Calculated properties

| Crystal | Case | Theory | Remark | Result |
|---|---|---|---|---|
| oxygen interstitial near the heterointerface of an amorphous HfO2 film on amorphous InGaZnO4 | in the amorphous InGaZnO4 layer, 5.9 Å away from interface 2, 0 state bound to 1 In + 1 O + 1 Zn, -2 state to 1 Ga + 1 In + 1 Zn | HSE06 | one site in one model; shallow levels aren't counted; its depth differs with its charge | energetically favored charge state with the Fermi level at the top of the valence band of amorphous InGaZnO4 0.00 e; stable defect charge for the Fermi level at the bottom of the conduction band of amorphous InGaZnO4 -2 e |
| an O vacancy with added N near the interface of amorphous Al2O3 on amorphous InGaZnO4 | 6.4 Å into the amorphous InGaZnO4 from interface 1 | HISS | one site in one model; shallow levels aren't counted; the passivant doesn't stay bonded at the defect; the defect moves or rebonds away from this site; includes a wider rearrangement of the stack; a more oxidized form may be more stable; its depth differs with its charge | energetically favored charge state with the Fermi level at the top of the valence band of amorphous InGaZnO4 5 e |
| single oxygen vacancy flanked by 2 N that substitute for 2 O, near the interface of amorphous SiO2 on amorphous InGaZnO4 | 0.8 Å into the a-InGaZnO4 from interface 1 | TASK | one site in one model; shallow levels aren't counted; involves a charge at which two N have bonded as N2 or its anion; includes a wider rearrangement of the stack; its depth differs with its charge | energetically favored charge state with the Fermi level at the top of the valence band of amorphous InGaZnO4 6 e |